{"formula": "atomic F adsorbed on Si-terminated IrSi(011) (axes b < a < c) precovered with 15.3 Si per nm²", "case": "1.57 nm² cell", "xc": "rev-vdW-DF2", "remark": "the surface itself rearranges; the layer is metastable", "shortest adsorbate-to-substrate F–Si bond distance [Å]": 1.62}